r2SCAN+rVV10 gives the reaction Si-H* + AlMe2(OiPr) → Si-AlMe(OiPr)* + CH4 (ligand exchange on a hydrogen-ended surface) on Si(111) with a monolayer of hydrogen (one H bound to each top Si) (1.15 nm² cell) (remark: its k-points omit Γ, so the gap may be too wide) an E_LUMO of the reacted slab vs. vacuum (any gas-phase product removed) of -3.15 eV.
HSE06-D3(BJ)//r2SCAN+rVV10 predicts that the reaction N-H* + AlMe3 → N-AlMe2* + CH4 (first ligand exchange) on (101) surface of α-cristobalite SiO2 at a coverage of 4.9 NH2 nm⁻² (1.63 nm² cell) (remark: the surface is metastable, as it has a lower form) has an E_LUMO of the reacted slab vs. vacuum (any gas-phase product removed) of -0.83 eV.
HSE06-D3(BJ)//r2SCAN+rVV10 gives the etch step (*N)2(*NH)Si(OH) + HCl(g) → (*N)2(*NH)SiCl + H2O(g) (HCl replacing OH) on β-Si3N4(0001) with 6.0 NH2 and 6.0 NH per nm² (1.50 nm² cell) an E_LUMO − E_vac of the slab (after the step, any gaseous product desorbed) of -0.77 eV.
HSE06-D3(BJ)//r2SCAN+rVV10 gives the etch step (*Ge)2(*GeH)GeH + H2O(g) → (*Ge)2(*GeH)Ge(OH) + H2(g) (H2O replacing H) on Ge(100)-(2×1), with one H on each dimer atom (1.28 nm² cell) (remark: its k-points omit Γ, so the gap may be too wide) an E_LUMO − E_vac of the slab (after the step, any gaseous product desorbed) of -3.39 eV.
HSE06-D3(BJ)//r2SCAN+rVV10 gives the etch step (*Ge)(*GeH)(*Si)Si(OH) + H2O(g) + H2O(g) → (*GeH)(*Si)Si(OH)2 + *GeH + H2O(g) (H2O breaking the Si-Ge back bond, with a second H2O as the proton's relay) on dimer-reconstructed (100) face of Si0.5Ge0.5 with OH bound to each dimer's silicon atom and H to its germanium partner, alternating sides along the row (at the Si that starts bonded to O at 1.66, Si at 2.36, Ge at 2.39 and Ge at 2.47 Å, whose 2.39 Å bond breaks, 1.22 nm² cell) (remark: its k-points omit Γ, so the gap may be too wide; one random arrangement of the alloy) an E_LUMO − E_vac of the slab (after the step, any gaseous product desorbed) of -2.99 eV.